## bare Cu(111), ordered monolayer of the thiol C8H18S (R-SH → RS* + ½ H2, R = octyl), 5.21 molecules per nm², 2 per cell
optB88-vdW on rev-vdW-DF2 geometries results
remark: this kind of calculation missed its lab check; without the metal adatoms that real thiolates bind; such changes were mostly too negative; noisy by about 0.05 eV
change in work function after coating (Δφ): -1.30 eV

## bare α-Al2O3(0001), ordered monolayer of the phosphonic acid C6H7O3P (R-PO(OH)2 → RPO3H* + H*, R = phenyl, H* on a surface anion), 2.56 molecules per nm², 1 per cell
BEEF-vdW on rev-vdW-DF2 geometries results
remark: this kind of calculation missed its lab check; such changes were mostly too negative; protons moved, so the layer isn't quite the equation's product; includes a rearrangement of the surface
coating-induced vacuum level shift without band bending: -0.46 eV

## pristine Ru(0001), ordered monolayer of the phosphonic acid C8H19O3P (R-PO(OH)2 → RPO3* + H2, R = octyl), grafting density 3.97 molecules/nm², 1 per simulation cell
optB88-vdW on rev-vdW-DF2 geometries results
remark: this kind of calculation missed its lab check; such changes were mostly too negative; noisy by about 0.05 eV
change in work function after coating (Δφ): -1.12 eV

## uncoated Cu2O(111) substrate, ordered monolayer of the carboxylic acid C13H10O2 (R-COOH → RCOO* + H*, R = biphenyl-4-yl, H* on a surface anion), grafting density 4.84 molecules/nm², 3 per simulation cell
optB88-vdW on rev-vdW-DF2 geometries results
remark: this kind of calculation missed its lab check; such changes were mostly too negative; a non-stoichiometric surface may be more stable; not every molecule is bonded to the surface; protons moved, so the layer isn't quite the equation's product; includes a rearrangement of the surface
coating-induced vacuum level shift without band bending: -2.02 eV

## pristine W(110), ordered monolayer of the sulfonic acid C8H18O3S (R-SO3H → RSO3* + ½ H2, R = octyl), grafting density 3.54 molecules/nm², 1 per simulation cell
rev-vdW-DF2 results
remark: this kind of calculation missed its lab check; such changes were mostly too negative
change in work function after coating (Δφ): -3.11 eV

## bare monoclinic HfO2(001), ordered monolayer of the thiol C11H24OS (R-SH → RS* + H*, R = 11-hydroxyundecyl, H* on a surface anion), 2.53 molecules per nm², 2 per cell
r2SCAN+rVV10 on rev-vdW-DF2 geometries results
remark: this kind of calculation missed its lab check; such changes were mostly too negative; includes a rearrangement of the surface
coating-induced vacuum level shift without band bending: -1.09 eV

## pristine Mo(110), ordered monolayer of the phosphonic acid C12H24F3O3P (R-PO(OH)2 → RPO3H* + ½ H2, R = 12,12,12-trifluorododecyl), grafting density 4.09 molecules/nm², 2 per simulation cell
optB88-vdW on rev-vdW-DF2 geometries results
remark: this kind of calculation missed its lab check; such changes were mostly too negative; noisy by about 0.05 eV
change in work function after coating (Δφ): -0.47 eV

## pristine Ta(110), ordered monolayer of the thiol C12H26S (R-SH → RS* + ½ H2, R = dodecyl), grafting density 4.35 molecules/nm², 1 per simulation cell
rev-vdW-DF2 results
remark: this kind of calculation missed its lab check; such changes were mostly too negative
change in work function after coating (Δφ): -2.42 eV